We ran HSE06 on monoclinic Au2Ag8InSb [C2/m] and found that its computed E_g is 0.0 eV.